Task: estimate the r2SCAN result for an O atom (bonded to 4 Zn at 1.91 to 2.05 Å) in In-Zn-O in the amorphous phase (In:Zn at. ratio 1:3) (quenched, defect-free, sample ID 1) (remark: such values missed their lab check; a learned potential made the glass).
Answer: ¹⁷O quadrupole coupling C_Q (eQV_zz/h) -2.33 MHz and EFG asymmetry parameter η 0.52

Task: estimate the transition-state theory on r2SCAN-D4//PBE0-D3(BJ) result for the gas-phase reaction Mo(OMe)6 + H2O → Mo(OH)(OMe)5 + MeOH (remark: not checked against measurements; the barrier from the reactants' complex may be much higher).
Answer: log10 of the pseudo-first-order rate constant in s⁻¹ at 100 Pa of co-reactant and 200 °C -4.3, log10 of the pseudo-first-order rate constant in s⁻¹ at 100 Pa of co-reactant and 300 °C -3.3 and log10 of the pseudo-first-order rate constant in s⁻¹ at 100 Pa of co-reactant and 400 °C -2.5